Computed values

H-covered Ge(001)-2×1, reaction GeCl2(g) + H* → GeHCl2* (insertion in a surface bond) at a surface Ge atom, 2.56 nm² cell
functional: RPBE//r2SCAN+rVV10
remark: not checked against measurements
activation barrier from the adsorbed state: 1.00 eV
TS energy vs. separated reactants: 1.21 eV
backward reaction barrier: 1.52 eV
effective energy barrier (largest climb from any state to any later state on the path): 1.21 eV